First-principles data

the gas-phase dissociation InH2(tBu) → InH2 + tBu by CCSD(T)//ωB97X-D3(BJ) (remark: not checked against measurements) => bond dissociation energy at 0 K 2.30 eV
gas-phase dissociation SeMe2 → SeMe + CH3 by CCSD(T)//ωB97X-D3(BJ) (remark: not checked against measurements) => bond dissociation energy at 0 K 2.62 eV